Calculated properties

A-type La$_2$O$_3$, Vac$_\text{O}$ center, charge -2, spin 1, on the O site with 4 La at a mean 2.39 Å, about C3v symmetry
functional: DD-PBE0 on HSE06 geometries
net spin magnetization summed over all La sites: 1.19 electrons
net spin magnetization summed over all O sites: 0.81 electrons

monoclinic ZrO2 (P21/c), La on Zr's site, charge +1, spin 1, about C1 symmetry
functional: DD-PBE0 on HSE06 geometries
remark: a lower, rearranged state exists
net spin magnetization summed over all La sites: 0.04 electrons
net spin magnetization summed over all O sites: 2.03 electrons
net spin magnetization summed over all Zr sites: -0.07 electrons